{"formula": "La3Rh2PtSn3", "sg": "P-62m", "xc": "r2SCAN", "N(EF) [per eV per atom]": 0.51}
{"formula": "Sc4MgAu5", "sg": "P4/mmm", "xc": "r2SCAN", "N(EF) [per eV per atom]": 0.56}
{"formula": "Ca5Pu3N8", "sg": "R-3m", "xc": "r2SCAN", "N(EF) [per eV per atom]": 0.15}
{"formula": "BaPd2GeSe4", "sg": "I-42m", "xc": "r²SCAN+rVV10", "N(EF) [per eV per atom]": 0.20}